When cyclo[C(CHC)CHCHCHCH]* → CHCHCHC(CH)CHC* on Ru(0001) is calculated with r²SCAN+rVV10//rev-vdW-DF2 (remark: the same calculation in rev-vdW-DF2 missed its lab check), the transition-state energy relative to the adsorbed reactant is 1.00 eV.